Calculated properties

(111) CaF$_{2}$ surface, top Ca atom (originally bonded to 7 F) carrying 2 Br (the surface has 2 F fewer), 1.52 nm² cell
functional: r2SCAN+rVV10
remark: a state may be metastable
Bader partial charge on the calcium atom: 1.65 e
net Bader charge of all ligands: -1.58 e
distance the Ca atom is displaced outwards: 0.04 Å
bond length from the Ca atom to its nearest bonded surface atom: 2.27 Å
number of bonds anchoring the calcium atom to the surface that remain: 5

amorphous indium-gallium oxide (1:1 In:Ga), O atom (bonded to 1 In and 2 Ga; to 2 In and 1 Ga without the defect; 1.79 Å from the defect) at an O vacancy (charge +2; the missing O was bonded to 1 In and 2 Ga; nearest metals Ga at 2.1 Å, In at 2.3 Å, Ga at 2.4 Å, Ga at 3.0 Å and In at 3.5 Å)
functional: DFT-r2SCAN
remark: not checked against measurements; a learned potential made the glass; without the cell's charged background, about 0.2 eV higher per unit of positive charge; with the core hole its sign may differ
initial-state O 1s core-level shift (CLS) from the mean O binding energy in the defect-free film: 0.41 eV
defect-induced initial-state shift in the O 1s binding energy of the same atom: 0.91 eV